DFT-r2SCAN predicts that the (100) face of kyanite (Al2SiO5) (outermost layer O (out of AlO), subsurface Al (out of AlO) and O, from the bulk band edges) has an EA of 1.81 eV.
DFT-r2SCAN predicts that the (001) surface of BaZnGa2Si (Imm2) (ending in Ba over Si and, on the other side, ending in Ga over ZnGa) has a surface energy γ̄ (mean of top and bottom surfaces) of 0.93 J/m^2 and a mean direction-averaged surface stress (tensile positive) of 0.7 N/m.
DFT-r2SCAN predicts that a neutral oxygen vacancy defect in TaAl3Sr3Si2O14 (P321, trigonal) (2d position, fractional coordinates 1/3, 2/3, 0.79, oxygen-rich environment) has a formation energy of the unrelaxed defect of 6.18 eV and a ΔM_net of 0.0 μB.
PBE0 gives the complex formed by interstitial lithium and a lithium atom occupying a zinc lattice site in zincite (zinc(II) oxide) (remark: Li_Zn probably holds its hole too weakly here) a binding energy E_b for (Li_Zn–Li_i)× formed from Li_Zn′ + Li_i• (positive means attraction) of 0.86 eV.
DFT-r2SCAN gives a half-Heusler BiNiSc(110) slab (outermost layer BiNiSc, subsurface BiNiSc, from the bulk band edges) an E_vac − E_VBM of 3.82 eV.
DFT-r2SCAN predicts that a B19 PtTi(101) slab (Pmma, orthorhombic) (outermost layer Ti, subsurface Pt) has an outward relaxation of surface Ti atoms relative to the slab center of -0.32 Å.
DFT-r2SCAN gives a disordered solid solution of InxRh1−xN (x = 0.938) (P63mc, hexagonal) a mean first-shell distance R for In–N pairs of 2.17 Å and a mean first-shell distance R for Rh–N pairs of 2.03 Å.
r²SCAN with HSE06 band edges gives an aluminum atom occupying a magnesium lattice site in Sn2MgO5 (Cmcm, orthorhombic) a donor level (+1/0) above E_v of 3.55 eV and a donor level (+1/0) below E_c of 0.05 eV.